| Compound | System | Functional | Remark | Result |
|---|---|---|---|---|
| 3-atom Ru cluster on TiN(111), with a full layer of O in the places of the next N, and H on one O in three | lowest form found, unreacted with the surface | PBEsol | the same calculation in r2SCAN+rVV10 missed its lab check; rests on an intact structure that is metastable against reacting with the surface; an idealized termination | binding energy per atom against isolated adatoms (positive if bound) 1.00 eV; energy to detach one atom as an isolated adatom 2.02 eV; energy per atom relative to the bulk metal 3.99 eV; binding energy per atom against free atoms (positive if bound) 3.78 eV |
| 6-atom Ag cluster adsorbed on H-passivated Si(100)-2×1, one H bonded to every dimer atom | lowest form found, unreacted with the surface | HSE06+D3(BJ)//r2SCAN+rVV10 | the same calculation in r2SCAN+rVV10 missed its lab check; rests on an intact structure that is metastable against reacting with the surface | binding energy per atom against isolated adatoms (positive if bound) 0.67 eV; binding energy per atom against free atoms (positive if bound) 1.75 eV; energy to split into adsorbed clusters of 4 and 2 atoms 0.86 eV |
| monolayer WSe2 with an adsorbed Ag_6 cluster | lowest form found, unreacted with the surface | r2SCAN+rVV10 | this method missed its lab check | binding energy per atom against isolated adatoms (positive if bound) 1.21 eV; energy per atom relative to the bulk metal 1.25 eV; binding energy per atom against free atoms (positive if bound) 1.92 eV; energy to split into adsorbed clusters of 4 and 2 atoms 2.33 eV; energy to split into adsorbed clusters of 3 and 3 atoms 2.71 eV |
| Pt2 cluster on freestanding monolayer MoS2 with one in 16 top S atoms missing | lowest form found, unreacted with the surface | HSE06+D3(BJ)//r2SCAN+rVV10 | the same calculation in r2SCAN+rVV10 missed its lab check; each separated part has a vacancy of its own; a much lower form may have been missed; the flat form isn't level | binding energy per atom against isolated adatoms (positive if bound) -1.28 eV; energy to detach one atom as an isolated adatom -2.56 eV |